Simulation summary

PBEsol on HSE06 geometries gives the N_O–Y_Zr pair in monoclinic ZrO2 (charge +1, spin 1/2, on the O site with 3 Zr at a mean 2.09 Å, about C1 symmetry, nucleus: Zr with 7 O at 2.07 to 2.32 Å, 3.19 Å from the atom with the most spin) (remark: the isotropic part is numerically unsure by about 3 MHz; the isotropic part lacks core polarization) an isotropic ⁹¹Zr hyperfine coupling a of -15.8 MHz.